r2SCAN run on glassy InGaZnO4, O atom (neighbours Zn at 1.98 Å (which has 4 O), In at 2.11 Å (6 O), In at 2.14 Å (3 O), Zn at 2.22 Å (4 O); 3.5 Å from the defect) at an O vacancy holding one H (charge 0; as H on metal; the missing O was bonded to 1 In and 3 Zn; nearest metals In at 1.6 Å, Zn at 2.2 Å, Zn at 2.3 Å, Zn at 3.0 Å and In at 3.2 Å) (remark: not checked against measurements; a learned potential made the glass; it may ionize in a larger cell; this form is never the stable one in HSE06) finished: one-third of the trace of the ¹⁷O hyperfine tensor = -67.8 MHz, ¹⁷O hyperfine coupling A_xx (smallest-magnitude principal value) = -60.5 MHz, intermediate-magnitude principal component of the oxygen-17 hyperfine interaction = -60.8 MHz, ¹⁷O hyperfine coupling A_zz (largest-magnitude principal value) = -82.0 MHz